Computed values

Formula & Symmetry & Case & Method & Result \\
\hline
CsO4Br & F-43m & - & DFT-LDA & electron effective mass 0.58 m_0 \\
rhombohedral Ca2LaNbO6 & R3 & -2% (0001) biaxial strain & r2SCANh & calculated energy gap 5.07 eV \\